DFT results

We ran PBEsol on Fe9PtPdNi in Amm2, #38 (-3% biaxial strain in the (100) plane) and found that its lattice constant a is 3.804 Å, its lattice constant b is 4.969 Å, its lattice constant c is 14.91 Å, its density is 10.16 g/cm³, its mean distance to the nearest neighbour is 2.425 Å and its shortest distance from Fe to its first shell of neighbours is 2.377 Å.
When PbCdS2 in I4/mcm, #140 is calculated with PBE, the volume is 23.2 Å³/atom.
We ran PBE+U on Y3MnO6 in Cmc2_1, #36 and found that its volume is 13.4 Å³/atom.
When Mg3CdZn2O6 in Cm is calculated with PBE, the mean electron mass is 0.25 m_e.
We ran PBE on Ba3Ti3O8 in C2/m, #12 (+1% uniaxial strain along [100]) and found that its lattice constant a is 10.19 Å, its lattice constant b is 5.670 Å, its lattice constant c is 7.015 Å, its density is 5.604 g/cm³, its mean distance to the nearest neighbour is 2.154 Å and its shortest distance from O to its first shell of neighbours is 1.899 Å.
We ran r2SCAN+D3(BJ)-ATM on La2YAl3O9 in P-3m1, #164 and found that its volume is 10.5 Å³/atom.
When Hf2Ta3C5 in C2/m, #12 is calculated with rVV10 (remark: doubtful: it includes the strain energy of another functional's geometry), the energy of formation is -0.75 eV/atom.
When GeSb2Te4 in R-3m (-1% biaxial strain in the (0001) plane) is calculated with PBEsol, the strain normal to the (0001) plane is 1.206 %.